With r2SCAN+rVV10, we obtain for tetragonal potassium tetrafluoropalladate(II) (space group No. 139) a net magnetic moment μ of 0.00 Bohr magnetons per atom. With DFT-r2SCAN, we obtain for CsNO2 (space group Cmcm) an average volume per atom of 20.8 Å^3/atom. With DFT-PBE, we obtain for hexagonal LaRu3Si2 (space group No. 191) a theoretical density of 8.18 g/cm^3, a decomposition energy ΔEd (compound minus competing phases) of 97 meV per atom, a cohesive energy of the solid of 6.23 eV/atom and an electronic density of states at the Fermi level N(EF) of 0.96 per eV per atom. With DFT-r2SCAN, we obtain for orthorhombic Mg2NbIr3Sb3 (space group No. 44) an average volume per atom of 20.1 Å^3/atom. Calculations on Cd-doped GaSb (10^17.4 cm⁻³) grown at 600 °C with an anion share of 0.5 with VASP (PBEsol with hybrid band edges) yield a log₁₀ of the hole density in cm⁻³ of 18.22, a log10 of the compensating charge density in cm⁻³ of 14.55 and a chemical-potential supersaturation of -0.629 eV. With DFT-r2SCAN, we obtain for monoclinic zirconium fluoride (space group No. 14) a net magnetic moment μ of 0.00 Bohr magnetons per atom. Calculations on BiBO3 (space group P21/c) with DFT-r2SCAN yield an enthalpy of formation of -1.99 eV/atom. Calculations on La3Pd4 (space group R-3) with DFT-r2SCAN yield an average volume per atom of 23.5 Å^3/atom. Calculations on the −1.7% strained Pt3Cu/Ru(0001) surface at 250 °C with VASP (RPBE) yield a lowest ΔE for place exchange with the second layer of 0.81 eV, an E_ads(CO) of -1.14 eV, a CO–metal stretching vibration frequency in the atop geometry of 480 cm⁻¹ and a wavenumber of the C–O stretching vibration of CO adsorbed atop of 2075 cm⁻¹. With band alignment in G0W0 (on r2SCAN's bands), we obtain for the (0001) face of trigonal TlInCl6 (space group No. 149) a G0W0 ionization potential of 9.75 eV and an E_vac − E_CBM (G0W0, most stable face) of 5.23 eV. Calculations on Ca2SmIr2 (space group C2/m) with DFT-r2SCAN yield a theoretical density of 8.10 g/cm^3 and an electronic density of states at the Fermi level N(EF) of 0.482 per eV per atom. With our DFT code (PBEsol), we obtain for TiN: the TiN(001) surface with 1 C, 1 O and 2 H added, and 1 Ti removed, structure 77dcc4 an E − E_initial of 0.64 eV. Calculations on the (210) surface of ScO (space group Fm-3m) with DFT-PBE yield a surface formation energy of 1.23 J m-2. Calculations on Rb2ZrO3 (space group P63/mcm) with DFT-r2SCAN yield an enthalpy of formation of -2.58 eV/atom. With r2SCAN+rVV10, we obtain for tetragonal TlAl4As3S2 (space group No. 109) an average volume per atom of 23.6 Å^3/atom. Calculations on the (0001) surface of LiBi2Te4 (space group R-3m) with DFT-r2SCAN yield a work function φ of 5.59 eV. With DFT-r2SCAN, we obtain for monoclinic Hg(BF4)F (space group No. 15) an enthalpy of formation of -2.44 eV/atom. Calculations on hexagonal CeRh3B2 (space group No. 191) with DFT-r2SCAN yield a theoretical density of 9.78 g/cm^3, a decomposition energy ΔEd (compound minus competing phases) of -17 meV per atom, a cohesive energy of the solid of 6.21 eV/atom and an electronic density of states at the Fermi level N(EF) of 0.50 per eV per atom. Calculations on hexagonal CsPaO3 (space group No. 194) with r2SCAN+rVV10 yield an average volume per atom of 19.9 Å^3/atom. With r2SCAN+rVV10, we obtain for the (0001) face of rhombohedral RbNa3Li2Sb2 (space group No. 166) a surface formation energy of 0.34 J m-2. With DFT-r2SCAN, we obtain for YSF (space group R-3m) a calculated minimum vertical gap between the valence and conduction bands of 3.60 eV. With r2SCAN+rVV10, we obtain for ferroelastic lead(II) phosphate an EST (hole) of 0.65 eV and an energy of the self-trapped hole level above the valence band maximum of 1.77 eV. Calculations on In on Sn's site in ThSnI6 (space group P-31c) with r2SCAN+rVV10 yield an emission FWHM at room temperature of 0.41 eV and a defect Huang-Rhys factor S of 51.1. With VASP (PBEsol), we obtain for the Σ5(310) grain boundary in iridium with segregated calcium a GB energy of 0.123 J m-2, a segregation energy E_seg of -2.51 eV per solute, a segregation energy of the most weakly bound solute of -2.51 eV and a grain boundary excess length of 1.14 Å.